Computed values

## Ta$_3$MoN$_2$ (P3m1)
HSE06 results
calculated VBM–CBM gap: 0.00 eV